When the bond scission of adsorbed CH2NH2 that gives CHNH2* and H* on ruthenium (10-11) is calculated with harmonic transition-state theory on r2SCAN+rVV10//rev-vdW-DF2 (remark: the same calculation in rev-vdW-DF2 missed its lab check on barriers), the base-10 logarithm of the forward reaction rate constant in s⁻¹ at 200 °C is 10.4, the base-10 logarithm of the forward reaction rate constant in s⁻¹ at 300 °C is 10.8, the base-10 logarithm of the forward reaction rate constant in s⁻¹ at 400 °C is 11.2 and the 300 °C reverse rate constant per site at unit coverages, log10(k/s⁻¹) is 6.7. We ran harmonic transition-state theory on RPBE//rev-vdW-DF2 on the reaction cyclo[CCHCHCHCH]* → cyclo[CCCHCHCH]* + H* on Mo/Si-terminated tetragonal MoSi2(110) and found that its base-10 logarithm of the forward reaction rate constant in s⁻¹ at 200 °C is 10.6, its base-10 logarithm of the forward reaction rate constant in s⁻¹ at 300 °C is 11.2, its base-10 logarithm of the forward reaction rate constant in s⁻¹ at 400 °C is 11.7 and its 300 °C reverse rate constant per site at unit coverages, log10(k/s⁻¹) is 5.8. When CH3N(CH3)CHC(CH3)O dissociation into CH3N(CH)CH3 and CH3CO on the Ni-terminated (100) surface of δ-Ni2Si (lattice axes b < a < c) is calculated with harmonic transition-state theory on r2SCAN+rVV10//rev-vdW-DF2 (remark: the same calculation in rev-vdW-DF2 missed its lab check on barriers), the base-10 logarithm of the forward reaction rate constant in s⁻¹ at 200 °C is 0.7, the base-10 logarithm of the forward reaction rate constant in s⁻¹ at 300 °C is 3.2, the base-10 logarithm of the forward reaction rate constant in s⁻¹ at 400 °C is 4.9 and the 300 °C reverse rate constant per site at unit coverages, log10(k/s⁻¹) is 5.0. We ran harmonic transition-state theory on RPBE//rev-vdW-DF2 on the reaction CCHCHCC* → CHCHCC* + C* on Mo(111) (remark: a much lower path may exist) and found that its base-10 logarithm of the forward reaction rate constant in s⁻¹ at 200 °C is 0.3, its base-10 logarithm of the forward reaction rate constant in s⁻¹ at 300 °C is 2.6, its base-10 logarithm of the forward reaction rate constant in s⁻¹ at 400 °C is 4.2 and its 300 °C reverse rate constant per site at unit coverages, log10(k/s⁻¹) is 2.7. We ran harmonic transition-state theory on rev-vdW-DF2 on the reaction AlH(Me-amd)* → Al(Me-amd)* + H* on Rh(111) (Me-amd: N,N'-dimethylacetamidinate) (remark: this method missed its lab check on barriers) and found that its base-10 logarithm of the forward reaction rate constant in s⁻¹ at 200 °C is 13.0, its base-10 logarithm of the forward reaction rate constant in s⁻¹ at 300 °C is 13.1, its base-10 logarithm of the forward reaction rate constant in s⁻¹ at 400 °C is 13.1 and its 300 °C reverse rate constant per site at unit coverages, log10(k/s⁻¹) is 12.9. We ran harmonic transition-state theory on rev-vdW-DF2 on the decomposition of chemisorbed or physisorbed AlHI2 to surface-bound AlHI and I on Al/Ni-terminated NiAl(110) (remark: this method missed its lab check on barriers) and found that its base-10 logarithm of the forward reaction rate constant in s⁻¹ at 200 °C is 11.3, its base-10 logarithm of the forward reaction rate constant in s⁻¹ at 300 °C is 11.5, its base-10 logarithm of the forward reaction rate constant in s⁻¹ at 400 °C is 11.6, its 300 °C reverse rate constant per site at unit coverages, log10(k/s⁻¹) is 10.8 and its log10 of the fraction of gas-phase collisions with the surface that lead to reaction at 300 °C is 0.0. We ran harmonic transition-state theory on r2SCAN+rVV10//rev-vdW-DF2 on the reaction Ir(acac)3* → Ir(CH3C(O)CC(CH3)O)(acac)2* + H* on Ir(111) precovered with 5.0 O per nm² (1.61 nm² cell, acac: acetylacetonate) (remark: the same calculation in rev-vdW-DF2 missed its lab check on clean surfaces' barriers; may be too fast, as any rise to the separated fragments isn't counted) and found that its base-10 logarithm of the forward reaction rate constant in s⁻¹ at 200 °C is 8.7, its base-10 logarithm of the forward reaction rate constant in s⁻¹ at 300 °C is 9.4 and its base-10 logarithm of the forward reaction rate constant in s⁻¹ at 400 °C is 10.0. When the reaction Mo(N(CH3)2)2(NH3)* → Mo(N(CH3)2)2(NH2)* + H* on Mo/N-terminated β-Mo2N(001) is calculated with harmonic transition-state theory on rev-vdW-DF2 (remark: this method missed its lab check on barriers; the barrier may be too low, as DFT didn't follow the whole path), the base-10 logarithm of the forward reaction rate constant in s⁻¹ at 200 °C is 5.4, the base-10 logarithm of the forward reaction rate constant in s⁻¹ at 300 °C is 6.6, the base-10 logarithm of the forward reaction rate constant in s⁻¹ at 400 °C is 7.4 and the 300 °C reverse rate constant per site at unit coverages, log10(k/s⁻¹) is 2.5. When the reaction HF* → F* + H* on Ni/Si-terminated NiSi(010) (axes b < a < c) is calculated with harmonic transition-state theory on r2SCAN+rVV10//rev-vdW-DF2 (remark: the same calculation in rev-vdW-DF2 missed its lab check on barriers; the saddle is mainly another motion than the bond's breaking), the base-10 logarithm of the forward reaction rate constant in s⁻¹ at 200 °C is 11.3, the base-10 logarithm of the forward reaction rate constant in s⁻¹ at 300 °C is 11.4, the base-10 logarithm of the forward reaction rate constant in s⁻¹ at 400 °C is 11.5, the 300 °C reverse rate constant per site at unit coverages, log10(k/s⁻¹) is -5.8 and the log10 of the fraction of gas-phase collisions with the surface that lead to reaction at 300 °C is -0.3. We ran harmonic transition-state theory on RPBE//rev-vdW-DF2 on the decomposition of chemisorbed or physisorbed SiCl3 to surface-bound SiCl2 and Cl on Co/Si-terminated CoSi(100) and found that its base-10 logarithm of the forward reaction rate constant in s⁻¹ at 200 °C is 10.8, its base-10 logarithm of the forward reaction rate constant in s⁻¹ at 300 °C is 11.3, its base-10 logarithm of the forward reaction rate constant in s⁻¹ at 400 °C is 11.6 and its 300 °C reverse rate constant per site at unit coverages, log10(k/s⁻¹) is 13.1. When AlH(N(CH3)2)* → AlH* + N(CH3)2* on the Al-terminated RuAl(100) surface is calculated with harmonic transition-state theory on r2SCAN+rVV10//rev-vdW-DF2 (remark: the same calculation in rev-vdW-DF2 missed its lab check on barriers), the base-10 logarithm of the forward reaction rate constant in s⁻¹ at 200 °C is 0.2, the base-10 logarithm of the forward reaction rate constant in s⁻¹ at 300 °C is 2.7, the base-10 logarithm of the forward reaction rate constant in s⁻¹ at 400 °C is 4.4 and the 300 °C reverse rate constant per site at unit coverages, log10(k/s⁻¹) is 9.9. When the decomposition of chemisorbed or physisorbed CH2NH to surface-bound CH2N and H on Al/Rh-terminated RhAl(110) is calculated with harmonic transition-state theory on optB88-vdW//rev-vdW-DF2 (remark: the same calculation in rev-vdW-DF2 missed its lab check on barriers), the base-10 logarithm of the forward reaction rate constant in s⁻¹ at 200 °C is 5.5, the base-10 logarithm of the forward reaction rate constant in s⁻¹ at 300 °C is 6.9, the base-10 logarithm of the forward reaction rate constant in s⁻¹ at 400 °C is 7.9, the 300 °C reverse rate constant per site at unit coverages, log10(k/s⁻¹) is 2.6 and the log10 of the fraction of gas-phase collisions with the surface that lead to reaction at 300 °C is -0.2. When the reaction W(OH)Cl4* → WOCl4* + H* on Si-terminated tetragonal WSi2(112) is calculated with harmonic transition-state theory on optB88-vdW//rev-vdW-DF2 (remark: the same calculation in rev-vdW-DF2 missed its lab check on barriers; the surface itself rearranges; only an estimate, as no saddle converged), the base-10 logarithm of the forward reaction rate constant in s⁻¹ at 200 °C is 4.8, the base-10 logarithm of the forward reaction rate constant in s⁻¹ at 300 °C is 6.2 and the base-10 logarithm of the forward reaction rate constant in s⁻¹ at 400 °C is 7.3. We ran harmonic transition-state theory on rev-vdW-DF2 on the reaction between adsorbed NH3 and one fluorine adatom giving surface-bound NH2 and HF on the Si-terminated (011) face of MnP-structured RhSi (axes chosen so that b < a < c) (remark: this method missed its lab check on barriers; the saddle is mainly another motion than the bond's breaking) and found that its log10 of the site-normalized forward rate constant in s⁻¹ at unit coverages, 200 °C is -1.7, its log10 of the site-normalized forward rate constant in s⁻¹ at unit coverages, 300 °C is 0.8, its log10 of the site-normalized forward rate constant in s⁻¹ at unit coverages, 400 °C is 2.5 and its 300 °C reverse rate constant per site at unit coverages, log10(k/s⁻¹) is 12.0. We ran harmonic transition-state theory on optB88-vdW//rev-vdW-DF2 on the reaction Hf(N(CH3)2)2(NH2)* → Hf(HN(CH3)2)(N(CH3)2)(NH)* on Hf/N-terminated HfN(100) (remark: the same calculation in rev-vdW-DF2 missed its lab check on barriers; the program warned about an electronic state) and found that its base-10 logarithm of the forward reaction rate constant in s⁻¹ at 200 °C is 3.3, its base-10 logarithm of the forward reaction rate constant in s⁻¹ at 300 °C is 5.3, its base-10 logarithm of the forward reaction rate constant in s⁻¹ at 400 °C is 6.7 and its log₁₀ of the backward rate constant k_b (s⁻¹) at 300 °C is 8.0. When the reaction Al(C2H5)(Cp)* → Al(Cp)* + C2H5* on Al/Ir-terminated IrAl(110) is calculated with harmonic transition-state theory on optB88-vdW//rev-vdW-DF2 (remark: the same calculation in rev-vdW-DF2 missed its lab check on barriers; no saddle, as the path falls straight to the products), the base-10 logarithm of the forward reaction rate constant in s⁻¹ at 200 °C is 1.8, the base-10 logarithm of the forward reaction rate constant in s⁻¹ at 300 °C is 3.9, the base-10 logarithm of the forward reaction rate constant in s⁻¹ at 400 °C is 5.4 and the 300 °C reverse rate constant per site at unit coverages, log10(k/s⁻¹) is 4.6.